DFT results

At the DD-PBE0 on HSE06 geometries level, a titanium interstitial (Ti_i) in wurtzite gallium nitride in P63mc (charge +2, spin 1, about C3v symmetry, nucleus: Ga with 4 N at 1.93 to 2.00 Å, 3.94 Å from the atom with the most spin, mean of 3 alike) (remark: the isotropic part lacks core polarization) shows a gallium-69 contact hyperfine constant of -2.03 MHz and a dipolar hyperfine coupling T(⁶⁹Ga) (A∥ = A_iso + 2T) of -0.26 MHz.
At the HSE level, a lithium substitutional on zinc (LiZn) in monoclinic IGZO in P2/m (Ga and Zn ordered in rows, charge +1, spin 1, about C1 symmetry, nucleus: Ga with 4 O at 1.84 to 1.87 Å, 2.66 Å from the atom with the most spin) (remark: the isotropic part lacks core polarization) shows a gallium-69 contact hyperfine constant of -17.7 MHz and a dipolar hyperfine coupling T(⁶⁹Ga) (A∥ = A_iso + 2T) of -0.27 MHz.